Simulation summary

* Ta3CrV2C6 (C2/m, no. 12), biaxial ε∥ = +1.6%, (100) plane: DFT (PBEsol) maximum first-shell bond length around chromium 2.137 Å, (100) out-of-plane strain -0.900 %